Within harmonic transition-state theory on RPBE//rev-vdW-DF2, the reaction SiH2Cl2* → SiH2Cl* + Cl* on Si-terminated CoSi2(111) precovered with 6.3 CH2CHCH2 per nm² (A = 1.12 nm²) (remark: the layer rearranges into a higher form than its reference, and a lower one may exist; the search may have missed a lower arrangement of the layer; only an estimate, as no saddle converged) is found to have a log10 of the reactive sticking coefficient at 300 °C, neglecting site blocking by the layer of -82.4.
Within harmonic transition-state theory on RPBE//rev-vdW-DF2, the reaction Ru(tmm)(CO)3* → Ru(CO)3* + tmm* on Ru(0001) precovered with 10.1 H per nm² (1.59 nm² cell, tmm: trimethylenemethane) (remark: the search may have missed a lower arrangement of the layer; DFT didn't follow the whole path; may be too fast, as any rise to the separated fragments isn't counted) is found to have a log10 of the reactive sticking coefficient at 300 °C, neglecting site blocking by the layer of -8.1.
dissociation of adsorbed N₂H₄ into 2 adsorbed NH₂ on Mo(110) at a Cl precoverage of 8.9 nm⁻² (A = 1.12 nm²) was studied in harmonic transition-state theory on r²SCAN+rVV10//rev-vdW-DF2 (remark: the same calculation in rev-vdW-DF2 missed its lab check on clean surfaces' barriers; the layer rearranges into a higher form than its reference, and a lower one may exist; any barrier to entering the layer is left out), where its log10 of the reactive sticking coefficient at 300 °C, neglecting site blocking by the layer equals -6.9.
Within harmonic transition-state theory on RPBE//rev-vdW-DF2, the reaction Cu(P(CH3)3)(acac)* → Cu(P(CH3)3)* + acac* on Al-terminated θ-CuAl2(001) (acac: acetylacetonate) (remark: the barrier may be too low, as DFT didn't follow the whole path) is found to have a log₁₀ of the surface reaction probability per collision from the gas phase at 300 °C of 0.0.
H₂(ads) → 2 H(ads) on acac-covered Ir(111) (3.1 ligands nm⁻²) (1.61 nm² cell, acac: acetylacetonate) was studied in harmonic transition-state theory on optB88-vdW//rev-vdW-DF2 (remark: the same calculation in rev-vdW-DF2 missed its lab check on clean surfaces' barriers; the layer has a lower arrangement that the search missed; the search may have missed a lower arrangement of the layer; no saddle, as the path falls straight to the products), where its log10 of the reactive sticking coefficient at 300 °C, neglecting site blocking by the layer equals -1.9.
the reaction Rh(acac)(CO)2* → Rh(acac)(CO)* + CO* on Rh(111) precovered with 23.5 B per nm² (1.57 nm² cell, acac: acetylacetonate) was studied in harmonic transition-state theory on rev-vdW-DF2 (remark: this method missed its lab check on clean surfaces' barriers; the layer has a lower arrangement that the search missed; the surface itself rearranges; the search may have missed a lower arrangement of the layer; only an estimate, as no saddle converged; may be too fast, as any rise to the separated fragments isn't counted), where its log₁₀ of the surface reaction probability per collision from the gas phase at 300 °C equals 0.0.
Within harmonic transition-state theory on optB88-vdW//rev-vdW-DF2, the reaction RuO2* → RuO* + O* on Al-terminated RuAl(100) precovered with 20.5 O per nm² (A = 1.07 nm²) (remark: the same calculation in rev-vdW-DF2 missed its lab check on clean surfaces' barriers; the layer has a lower arrangement that the search missed; the surface itself rearranges; the layer rearranges into a higher form than its reference, and a lower one may exist; may include a further rebuilding of the surface; no saddle, and the path may rise further) is found to have a log10 of the reactive sticking coefficient at 300 °C, neglecting site blocking by the layer of -7.4.
Within harmonic transition-state theory on optB88-vdW//rev-vdW-DF2, the reaction SiH3N(CH3)2* → SiH2N(CH3)2* + H* on Si-terminated tetragonal MoSi2(112) precovered with 12.1 O per nm² (1.24 nm² cell) (remark: the same calculation in rev-vdW-DF2 missed its lab check on clean surfaces' barriers; the layer has a lower arrangement that the search missed; the surface itself rearranges; may include a further rebuilding of the surface; any barrier to entering the layer is left out; may be too fast, as any rise to the separated fragments isn't counted) is found to have a log10 of the reactive sticking coefficient at 300 °C, neglecting site blocking by the layer of -3.9.
the reaction Ni(iPr-amd)2* → Ni(CH3CH(CH3)NC(CH2)NCH(CH3)CH3)(iPr-amd)* + H* on Ni/Si-terminated NiSi(111) precovered with 2.6 Si per nm² (1.54 nm² cell, iPr-amd: N,N'-diisopropylacetamidinate) was studied in harmonic transition-state theory on r²SCAN+rVV10//rev-vdW-DF2 (remark: the same calculation in rev-vdW-DF2 missed its lab check on clean surfaces' barriers; may be too fast, as any rise to the separated fragments isn't counted), where its log₁₀ of the surface reaction probability per collision from the gas phase at 300 °C equals 0.0.
the reaction AlH2I* → AlHI* + H* on Al/Rh-terminated RhAl(110) was studied in harmonic transition-state theory on rev-vdW-DF2 (remark: this method missed its lab check on barriers), where its log₁₀ of the surface reaction probability per collision from the gas phase at 300 °C equals 0.0.
Within harmonic transition-state theory on r²SCAN+rVV10//rev-vdW-DF2, SiH₄(ads) → SiH₃(ads) + H(ads) on TiSi₂(111) (C54 phase, Si termination, Ti precoverage 17.6 nm⁻²) (A = 1.36 nm²) (remark: the same calculation in rev-vdW-DF2 missed its lab check on clean surfaces' barriers; the program warned about an electronic state; the saddle is mainly another motion than the bond's breaking) is found to have a log₁₀ of the surface reaction probability per collision from the gas phase at 300 °C of 0.0.
Within harmonic transition-state theory on RPBE//rev-vdW-DF2, the elementary step Ni(CO)₄* → Ni(CO)₃* + CO* over the Al/Ni termination of NiAl(110) after deposition of 12.8 Al atoms per nm² (A = 0.94 nm²) (remark: the saddle has no imaginary mode on a rigid slab; the surface itself rearranges; may be too fast, as any rise to the separated fragments isn't counted) is found to have a log₁₀ of the surface reaction probability per collision from the gas phase at 300 °C of -21.5.
the decomposition of SiH₂Cl₂* to SiHCl₂* + H* on the Co/Si termination of CoSi(100) in the presence of preadsorbed cobalt (20.5 atoms/nm²) (A = 1.17 nm²) was studied in harmonic transition-state theory on r²SCAN+rVV10//rev-vdW-DF2 (remark: the same calculation in rev-vdW-DF2 missed its lab check on clean surfaces' barriers; the energy of spin polarization is rev-vdW-DF2's; the saddle is mainly another motion than the bond's breaking; the slab's lower magnetic state isn't used; further bonds break past the saddle), where its log₁₀ of the surface reaction probability per collision from the gas phase at 300 °C equals 0.0.